Ru(chd)(CO)3 adsorbed on Ru(10-15) precovered with 1.2 chd per nm², 1.69 nm² cell, chd: 1,3-cyclohexadiene; RPBE//rev-vdW-DF2 (remark: the same calculation in rev-vdW-DF2 missed its lab check on clean surfaces; an adsorbed state may be short-lived; it may split as it lands); weakening of adsorption relative to the clean surface (positive if weaker): 1.00 eV
adsorbed SiH₂I on iPr-dad-precovered (0.6 nm⁻²) Ni/Si-terminated NiSi(111), 1.54 nm² cell, iPr-dad: 1,4-diisopropyl-1,4-diazabutadiene; optB88-vdW//rev-vdW-DF2 (remark: the same calculation in rev-vdW-DF2 missed its lab check on clean surfaces; the clean surface's cell may differ in width); weakening of adsorption relative to the clean surface (positive if weaker): -0.10 eV
Ir(EtCp)(cod) adsorbed on Ir(211) precovered with 7.7 CO per nm², 1.82 nm² cell, cod: 1,5-cyclooctadiene; RPBE//rev-vdW-DF2 (remark: the same calculation in rev-vdW-DF2 missed its lab check on clean surfaces; an adsorbate's ring lies on the surface, and has nearly left its metal; it binds differently on the clean surface); weakening of adsorption relative to the clean surface (positive if weaker): 1.39 eV
SiH3SiHSiH3 adsorbed on Si-terminated tetragonal MoSi2(112) precovered with 2.4 (CH3)3CN per nm², 1.65 nm² cell; optB88-vdW//rev-vdW-DF2 (remark: the same calculation in rev-vdW-DF2 missed its lab check on clean surfaces; the layer rearranges into a higher form than its reference, and a lower one may exist; the clean surface's cell may differ in width); weakening of adsorption relative to the clean surface (positive if weaker): 0.55 eV
Mo((CH3)3CN)2Cl2 adsorbed on Mo(110) precovered with 11.4 O per nm², 1.75 nm² cell; optB88-vdW//rev-vdW-DF2 (remark: the same calculation in rev-vdW-DF2 missed its lab check on clean surfaces; the layer rearranges into a higher form than its reference, and a lower one may exist; it may split as it lands; an adsorbed state may be short-lived; the layer has a lower arrangement that the search missed); weakening of adsorption relative to the clean surface (positive if weaker): 3.52 eV
Si3H8 adsorbed on Si-terminated TaSi2(10-12) precovered with 7.9 CH3O per nm², 1.53 nm² cell; optB88-vdW//rev-vdW-DF2 (remark: the same calculation in rev-vdW-DF2 missed its lab check on clean surfaces; the surface itself rearranges; the layer rearranges into a lower form than its reference; an adsorbed state may be short-lived; it may split as it lands; the layer has a lower arrangement that the search missed; the search may have missed a lower arrangement of the layer; may include a further rebuilding of the surface; the clean surface was searched harder than the layer; it binds differently on the clean surface); weakening of adsorption relative to the clean surface (positive if weaker): 0.48 eV
(CH3)3CNH2 adsorbed on Rh(111) precovered with 2.5 Me-amd per nm², 1.57 nm² cell, Me-amd: N,N'-dimethylacetamidinate; optB88-vdW//rev-vdW-DF2 (remark: the same calculation in rev-vdW-DF2 missed its lab check on clean surfaces; the clean surface's cell may differ in width); weakening of adsorption relative to the clean surface (positive if weaker): 0.27 eV
Al(CH3)3 adsorbed on Al-terminated RuAl(100) precovered with 13.0 F per nm², 1.07 nm² cell; r2SCAN+rVV10//rev-vdW-DF2 (remark: the same calculation in rev-vdW-DF2 missed its lab check on clean surfaces; the surface itself rearranges; the layer rearranges into a higher form than its reference, and a lower one may exist; it binds differently on the clean surface); weakening of adsorption relative to the clean surface (positive if weaker): 0.37 eV
ScCp2Cl adsorbed on Al/Sc-terminated Al3Sc(111) precovered with 10.3 Sc per nm², 2.03 nm² cell; rev-vdW-DF2 (remark: this method missed its lab check on clean surfaces; the program warned about an electronic state; an adsorbed state may be short-lived; it may split as it lands; it binds differently on the clean surface); weakening of adsorption relative to the clean surface (positive if weaker): -1.91 eV
Ni(CH₂CHCH₂)₂ adsorbed on the Si-terminated NiSi₂(111) surface pre-covered by 7.8 Cl nm⁻², 1.15 nm² cell; optB88-vdW//rev-vdW-DF2 (remark: the same calculation in rev-vdW-DF2 missed its lab check on clean surfaces; it may split as it lands; it binds differently on the clean surface); weakening of adsorption relative to the clean surface (positive if weaker): 2.23 eV
SiH3N(CH3)2 adsorbed on Ru/Si-terminated CsCl-type RuSi(110) precovered with 3.1 PF3 per nm², 0.97 nm² cell; optB88-vdW//rev-vdW-DF2 (remark: the same calculation in rev-vdW-DF2 missed its lab check on clean surfaces; it may split as it lands); weakening of adsorption relative to the clean surface (positive if weaker): 0.47 eV
Co(acac)3 adsorbed on Co/Si-terminated CoSi(100) precovered with 5.1 Cl per nm², 1.56 nm² cell, acac: acetylacetonate; rev-vdW-DF2 (remark: this method missed its lab check on clean surfaces; it binds differently on the clean surface); weakening of adsorption relative to the clean surface (positive if weaker): 1.47 eV
Co(CO)₂/CoAl(110) adsorption system (Al/Co-terminated, 6.6 Al(CH₃)/nm² preadsorbed), 0.91 nm² cell; rev-vdW-DF2 (remark: this method missed its lab check on clean surfaces; the layer rearranges into a higher form than its reference, and a lower one may exist; an adsorbed state may be short-lived; a ligand is bound by another atom than usual); weakening of adsorption relative to the clean surface (positive if weaker): 0.28 eV
SiHCl₃ adsorbed on the Si-terminated NbSi₂(101̄2) surface pre-covered by 11.7 F nm⁻², 1.53 nm² cell; r2SCAN+rVV10//rev-vdW-DF2 (remark: the same calculation in rev-vdW-DF2 missed its lab check on clean surfaces; the surface itself rearranges; the layer rearranges into a lower form than its reference; an adsorbed state may be short-lived; may include a further rebuilding of the surface); weakening of adsorption relative to the clean surface (positive if weaker): 0.00 eV
AlH(CH₃)₂ on Al-terminated Al₃Ta(110) with a preadsorbed CH₃ density of 8.6 × 10¹⁴ cm⁻², 1.4 nm² cell; RPBE//rev-vdW-DF2 (remark: the same calculation in rev-vdW-DF2 missed its lab check on clean surfaces; an adsorbed state may be short-lived; the layer has a lower arrangement that the search missed; it binds differently on the clean surface); weakening of adsorption relative to the clean surface (positive if weaker): 1.04 eV